DFT results

α-cristobalite SiO2(101) with 4.9 single silanols per nm², C atom (in C7H12HfNO; bonded to H, 2 C and Hf; one of 5 alike) of the adsorbed product of the step O-Hf(C5H5)(NMe2)2* + H2O → O-Hf(C5H5)(NMe2)(OH)* + HNMe2 (earlier: HfCp(NMe2)3 binds at O-H and loses NMe2 as HNMe2), coverage 0.61 per nm² by r²SCAN on r²SCAN+rVV10 geometries (remark: the product may have lower forms) => C Bader charge (ground state) -0.18 e, net Bader charge of the core-ionized carbon atom, core-hole charge included -1.28 e, change in adsorbate Bader electron population from the ground state to the core-hole state (overestimates electron transfer) 0.09, initial-state ΔBE(C 1s) range across like atoms (max − min) 0.11 eV